DFT results

SnGe2SSe2 in P3m1, point defect Sn_{Ge}× (next to 3 S and 3 Se), 24 atoms per supercell, pure elements as reference; GGA-PBE (remark: doubtful: it includes the strain energy of another functional's geometry); formation enthalpy -0.12 eV
niobium tungsten sulfide (NbWS4) in P-6m2, point defect Vac_{W}×, 24 atoms per supercell, pure elements as reference; MACE-MPA-0 (machine-learned potential) (remark: doubtful: it includes the strain energy of another functional's geometry); formation enthalpy 4.22 eV
W4MoS5Se5 in Cm, point defect Se_{S}× (site 4 of 5), 30 atoms per supercell, pure elements as reference; PET-MAD-S 1.6+D3(BJ) (machine-learned potential); formation enthalpy 0.55 eV
InGa3Se3S in P3m1, point defect S_{Se}× (site 1 of 3), 32 atoms per supercell, pure elements as reference; PBE+D3 (remark: doubtful: it includes the strain energy of another functional's geometry); formation enthalpy -0.35 eV
Ga3AlSb4 in Cm, neutral Ga-on-Al antisite (site 1 of 2), 32-atom cell, from the pure elements; AM05 (remark: doubtful: it includes the strain energy of another functional's geometry); formation enthalpy -0.12 eV
ordered Ga1.5Al0.5O3 in Cm, point defect Vac_{O}× (site 4 of 6), 30 atoms per supercell, pure elements as reference; MACE-MPA-0 (machine-learned potential); formation enthalpy 6.31 eV
2H-MoS2 in P6_3/mmc, point defect Mo_{S}×, S-rich case, periodic cell with 24 atoms; SevenNet-l3i5 (machine-learned potential) (remark: doubtful: it includes the strain energy of another functional's geometry); formation enthalpy 6.97 eV
C16 Al2Cu, point defect Vac_{Al}×, Al-rich case, periodic cell with 24 atoms; PET-OMat-S (machine-learned potential); formation enthalpy 0.96 eV